{"compound": "film of Pm-3m ThTe(110) on Fm-3m Cu(111)", "method": "r²SCAN+rVV10", "work of separation [J m⁻²]": 2.27, "shortest film–substrate distance [Å]": 2.68, "contact potential difference [eV]": -2.28}
{"compound": "film of Cmcm CaAg(010) on P63/mmc MoS2(0001)", "method": "r²SCAN+rVV10", "remark": "this method failed a lab check: work of separation", "work of separation [J m⁻²]": 0.97}
{"compound": "film of I4/mcm Ba3SiO5(001) on P21 HfZrO4(001) [ferroelectric hafnia (100)]", "method": "r²SCAN+rVV10", "work of separation [J m⁻²]": 1.69, "shortest film–substrate distance [Å]": 2.01, "interfacial dipole [eV]": -3.75}
{"compound": "interface between NiAl(110) and W5Si3-type W5Si3(101)", "method": "r²SCAN+rVV10", "work of separation [J m⁻²]": 3.45, "W_adh (upper limit 2 × metal surface energy) [J m⁻²]": 3.45, "Young's contact angle [°]": 43, "interfacial distance [Å]": 1.95}